Calculated properties

HSE06 run on LaAgSeSO8 (space group P3m1) (remark: doubtful: the cell and its end members may not have kept one structure) finished: energy of mixing from LaAgS2O8 and LaAgSe2O8 in the P-3m1 structure = 7.497 meV/atom